Computed values

Within the RPA on two polymorphs, α-bismuth sesquioxide in P2₁/c, no. 14 is found to have a random-phase approximation (RPA) correction to the energy with respect to the initial structure of 0.0 meV/atom and an E_RPA − E_RPA(start) of 0.0 meV/atom.

Within the RPA on two polymorphs, cubic aluminium trifluoride in Pm-3m, no. 221 is found to have a random-phase approximation (RPA) correction to the energy with respect to the initial structure of 0.0 meV/atom, an E_RPA − E_RPA(start) of 0.0 meV/atom and an additional stabilization from the RPA relative to the starting structure of 0.0 meV/atom.

S in Pnnm was studied in the RPA on two polymorphs, where its random-phase approximation (RPA) correction to the energy with respect to the initial structure equals 0.0 meV/atom and its E_RPA − E_RPA(start) equals 0.0 meV/atom.

trigonal dimagnesium silicate in P-3m1, no. 164 was studied in the RPA on two polymorphs, where its random-phase approximation (RPA) correction to the energy with respect to the initial structure equals 0.0 meV/atom and its E_RPA − E_RPA(start) equals 0.0 meV/atom.

berlinite (aluminium orthophosphate) in P3₁21, no. 152 was studied in the RPA on two polymorphs, where its random-phase approximation (RPA) correction to the energy with respect to the initial structure equals 0.0 meV/atom, its E_RPA − E_RPA(start) equals 0.0 meV/atom and its additional stabilization from the RPA relative to the starting structure equals 0.0 meV/atom.

ramsdellite titanium(IV) oxide in Pnma, no. 62 was studied in the RPA on two polymorphs, where its random-phase approximation (RPA) correction to the energy with respect to the initial structure equals 0.0 meV/atom and its E_RPA − E_RPA(start) equals 0.0 meV/atom.

Within the RPA on two polymorphs, SrO in Pm-3m is found to have a random-phase approximation (RPA) correction to the energy with respect to the initial structure of 0.0 meV/atom and an E_RPA − E_RPA(start) of 0.0 meV/atom.

ilmenite-type magnesium metagermanate was studied in the RPA on two polymorphs, where its random-phase approximation (RPA) correction to the energy with respect to the initial structure equals 0.0 meV/atom and its E_RPA − E_RPA(start) equals 0.0 meV/atom.